Calculated properties

In2AlP3 (P3m1) by SevenNet-l3i5+D3(BJ) (machine-learned potential) → shear modulus (Hill average) 33.66 GPa, Young's modulus (Hill average) 85.62 GPa, elastic constant C11 109.4 GPa, elastic constant C12 37.04 GPa, elastic constant C13 35.44 GPa, elastic constant C33 129.3 GPa
Ru2CoNi (P2/m) by PET-OMat-S (machine-learned potential) → formation energy 0.4 eV per atom